We ran DFT (PBEsol) on wurtzite-type GaN with beryllium substituted on 16.7% and titanium on 16.7% of the cation sites (unstressed, disorder represented by a single Ga$_{32}$Be$_{8}$Ti$_{8}$N$_{48}$ quasirandom cell) (remark: not checked against measurements) and found that its static dielectric constant perpendicular to c at fixed strain is 12.08 and its ε$_{33}$^S (static) is 14.79.
We ran DFT (r2SCAN) on molecular N$_{2}$ at an interstitial site in a-In-Ga-O (In:Ga atomic ratio 2:1) (charge 0, as an N2 molecule, with N bonded to no metal, and N bonded to In at 2.35 Å) (remark: a learned potential made the glass) and found that its r(N–N) is 1.098 angstrom, its highest harmonic frequency from a partial Hessian of the defect atoms only is 2337 cm^-1 and its ⟨q$_{Bader}$⟩ of those N atoms is -0.06 e.
When a C atom (in C2H4O; bonded to 3 H and C) of reacted MeCHO (inserted into a surface Si-N bond) on a-Si$_{3}$N$_{4}$ with 4.3 NH$_{2}$/nm² and 4.3 NH/nm² (surface coverage 0.86 nm⁻²) is calculated with r2SCAN on r2SCAN+rVV10 geometries (remark: one small patch, and a learned potential made the glass; the surface is metastable, as it has a lower form; other products may be lower), the Q$_{Bader}$ of C (ground state) is 0.03 e, the Bader charge on C in the core-hole state, including the charge of the hole is -1.13 e and the Bader electrons gained by the adsorbate upon core-hole creation (overestimates the charge transfer) is 0.24.
We ran HSE06 (relaxed in HSE06) on F on O's site in amorphous In-Ga-Zn oxide (In:Ga:Zn = 2:3:1) (Fermi level at the conduction band minimum, against ½F2 and ½O2) (remark: a learned potential made the glass; not checked against measurements; some of its traps are shallow in r2SCAN, and may ionise in a larger cell) and found that its SD of E$_{form}$ over sites (charge state -1) is 0.70 eV.